Calculated properties

Q: What does r2SCAN+rVV10 give for (Ca, Nb) co-doped layered hexagonal GaN with 16.7% Ca and 8.33% Nb on the cation sites, layers held flat (stress-free, one quasi-random Ga36Ca8Nb4N48 cell) (remark: not checked against measurements)?
A: The unit-cell parameter a is 3.459 angstrom and the unit-cell edge c is 4.640 angstrom.

Task: estimate the r2SCAN result for B on Ge's site next to P on Ge's site in diamond-cubic Ge (Fd-3m) (at the measured lattice, charge 0, C3v symmetry, local vibrational mode: the highest of 4, 2-fold degenerate).
Answer: proportion of the vibrational mode's kinetic energy localised on the boron of the defect 0.92 and proportion of the vibrational mode's kinetic energy localised on the phosphorus of the defect 0.03

Task: estimate the RPBE on rescaled r2SCAN geometries result for a freestanding 2.96 nm thick membrane with (101) surface orientation, made of diplatinum silicide (Pt2Si) (I4/mmm) (27 atomic layers, both faces Pt-terminated and cut 0.82 Å above the next Si layer).
Answer: N(EF) 0.273 states/(eV atom)

Q: What does LAK on r2SCAN geometries give for a Zn atom (bonded to 5 O; 3.34 Å from the defect) at an O vacancy (charge 0; the missing O was bonded to 3 In; nearest metals In at 1.7 Å, In at 2.3 Å, In at 2.5 Å, In at 3.0 Å and In at 3.2 Å) in amorphous indium zinc oxide with an atomic In:Zn ratio of 2:1 (remark: such values missed their lab check; a learned potential made the glass; the structure isn't a minimum in HSE06; the sign means little, as η is near 1)?
A: The ⁶⁷Zn quadrupole coupling constant (C_Q) is 20.4 MHz.